Simulation summary

AgPtF<sub>4</sub> (space group Fmmm, orthorhombic), Cd at the Ag position (Cd<sub>Ag</sub>), substituted fraction x = 1/4
functional: PBEsol
cell length a: 7.980 Å
b: 8.038 Å
unit-cell parameter c: 10.44 Å
average of the 8 shortest interatomic distances from the doping site: 2.343 Å
relative change in mean atomic volume: -0.786 %

Ga<sub>4</sub>Mg<sub>7</sub> (space group P-6m2, hexagonal), Sn at the Ga position (Sn<sub>Ga</sub>) (11-fold site), substituted fraction x = 1/12
functional: r2SCAN
cell length a: 8.937 Å
unit-cell parameter c: 3.231 Å
average of the 11 shortest interatomic distances from the doping site: 3.018 Å
relative change in mean atomic volume: 1.517 %

In<sub>2</sub>Rh<sub>3</sub>Y<sub>3</sub> (space group P6<sub>3</sub>/mcm, hexagonal), Ag at the In position (Ag<sub>In</sub>), substituted fraction x = 1/8
functional: r2SCAN
cell length a: 8.178 Å
unit-cell parameter c: 5.836 Å
average of the 8 shortest interatomic distances from the doping site: 2.921 Å
relative change in mean atomic volume: -0.388 %

Mo<sub>2</sub>Nb<sub>2</sub>O<sub>11</sub> (space group R-3m, rhombohedral), Ta at the Mo position (Ta<sub>Mo</sub>), substituted fraction x = 1/4
functional: r2SCAN+D3(BJ)
cell length a: 5.655 Å
unit-cell parameter c: 25.17 Å
average of the 4 shortest interatomic distances from the doping site: 1.842 Å
relative change in mean atomic volume: 0.743 %